Calculations on the (100) surface plane of CaCs2I4 in I4/mmm (6.0 Å thick film) with SevenNet-0 (machine-learned potential) yield a surface energy of 0.04 J/m2.
With PET-MAD-S 1.6 (machine-learned potential), we obtain for the (10-10) surface of wurtzite BP in P63mc (16.5 Å film) a surface energy of 1.70 J/m2.
Calculations on the (10-10) surface plane of MnNi3Zn2 in P-3m1 (10.4 Å thick film) with MACE-MPA-0 (machine-learned potential) yield a surface energy of 1.84 J/m2.
With LDA, we obtain for the (11-20) surface plane of Al2AsP in R-3m (3.6 Å thick film) (remark: doubtful: it includes the strain energy of another functional's geometry) a surface energy of 0.72 J/m2.
Calculations on the (110) surface plane of BNbO4 in F-43m (13.4 Å thick film) with HSE yield a surface energy of 1.83 J/m2.
With GGA-PBEsol, we obtain for the (001) surface of VCoAs in Pnma (3.4 Å film) a surface energy of 1.98 J/m2.
Calculations on the (11-20) surface plane of CN3Ta4 in P-6m2 (7.4 Å thick film) with PET-MAD-S 1.6 (machine-learned potential) yield a surface energy of 3.42 J/m2.
Calculations on the (11-20) surface of MgY2CoO6 in R-3 (10.8 Å film) with r2SCAN+rVV10 (remark: doubtful: it includes the strain energy of another functional's geometry) yield a surface energy of 1.40 J/m2.
With GGA-PBEsol, we obtain for the (100) surface plane of O4PdRu in Cmmm (9.5 Å thick film) a surface energy of 1.43 J/m2.
With optPBE-vdW, we obtain for the (100) surface plane of NiRuScSi2 in I-4m2 (9.6 Å thick film) (remark: doubtful: it includes the strain energy of another functional's geometry) a surface energy of 2.12 J/m2.
Calculations on the (001) surface of Ca4Mg in P-421c (7.7 Å film) with WC (remark: doubtful: it includes the strain energy of another functional's geometry) yield a surface energy of 0.77 J/m2.
With MACE-MPA-0 (machine-learned potential), we obtain for the (100) surface plane of CoNiRu in C2/m (15.7 Å thick film) a surface energy of 2.49 J/m2.
Calculations on the (110) surface plane of GePtRh in F-43m (8.1 Å thick film) with HSE (remark: doubtful: it includes the strain energy of another functional's geometry) yield a surface energy of 1.66 J/m2.
With HSE, we obtain for the (110) surface plane of CuHfPd in P4/mmm (7.1 Å thick film) (remark: doubtful: it includes the strain energy of another functional's geometry) a surface energy of 1.69 J/m2.
Calculations on the (0001) surface plane of Co3Ge2Zn2 in R-3m (12.9 Å thick film) with r²SCAN yield a surface energy of 1.44 J/m2.
Calculations on the (100) surface of CaRhSb2 in P4/nmm (4.3 Å film) with GGA-PBEsol yield a surface energy of 0.80 J/m2.
With rMS-RPBEl, we obtain for the (10-10) surface plane of AuV6 in R-3 (16.1 Å thick film) (remark: doubtful: it includes the strain energy of another functional's geometry) a surface energy of 2.47 J/m2.
Calculations on the (100) surface plane of In3Ru in Pnma (7.3 Å thick film) with PET-MAD-S 1.6 (machine-learned potential) yield a surface energy of 1.21 J/m2.
With TM, we obtain for the (100) surface plane of LaRh2Ti2 in I4/mmm (4.3 Å thick film) (remark: doubtful: it includes the strain energy of another functional's geometry) a surface energy of 1.83 J/m2.
With GGA-PBEsol, we obtain for the (010) surface plane of AlGa3Pt2Sc2 in Cm (6.3 Å thick film) a surface energy of 1.75 J/m2.
With HSE, we obtain for the (010) surface plane of Ca2CdSb2 in Cmc21 (8.6 Å thick film) a surface energy of 0.59 J/m2.
With GGA-PBEsol, we obtain for the (10-10) surface plane of In3RhSc3Sn2 in P-62m (19.0 Å thick film) a surface energy of 0.88 J/m2.
Calculations on the (100) surface of MgTi2Ga2 in P4/mbm (10.4 Å film) with LDA (remark: doubtful: it includes the strain energy of another functional's geometry) yield a surface energy of 2.03 J/m2.
Calculations on the (11-20) surface of alpha-MoB2 in P6/mmm (6.0 Å film) with r²SCAN yield a surface energy of 2.17 J/m2.
With r2SCAN+SOC, we obtain for the (10-10) surface plane of Al3Ru6TaTi2 in P-3m1 (11.1 Å thick film) (remark: doubtful: it includes the strain energy of another functional's geometry) a surface energy of 2.82 J/m2.
With r²SCAN, we obtain for the (100) surface plane of GeLaMn2Si in I4mm (6.0 Å thick film) (remark: doubtful) a surface energy of 1.50 J/m2.
With HSE, we obtain for the (100) surface plane of AuCuSi2Sr in I-4m2 (8.5 Å thick film) (remark: doubtful: it includes the strain energy of another functional's geometry) a surface energy of 1.03 J/m2.
With SG4, we obtain for the (100) surface plane of Ca2O8Zr3 in C2/m (5.2 Å thick film) (remark: doubtful: it includes the strain energy of another functional's geometry) a surface energy of 0.69 J/m2.
With PET-OMAD-S (machine-learned potential), we obtain for the (11-20) surface plane of AlN2RuTi4 in P-6m2 (5.9 Å thick film) a surface energy of 2.49 J/m2.
Calculations on the (010) surface of InGa4As4Sb in Cm (4.1 Å film) with r2SCAN+SOC (remark: doubtful: it includes the strain energy of another functional's geometry) yield a surface energy of 0.50 J/m2.
Calculations on the (10-10) surface plane of Ag2BaIn4Pd in R-3m (6.7 Å thick film) with GGA-PBEsol yield a surface energy of 0.82 J/m2.
Calculations on the (100) surface of Sr2IrO3 in Immm (7.3 Å film) with HSE (remark: doubtful: it includes the strain energy of another functional's geometry) yield a surface energy of 1.11 J/m2.